Computed values

r2SCAN+SOC predicts that N5Ta4Ti (space group P-6m2, #187) has an E_f of -1.38 eV per atom.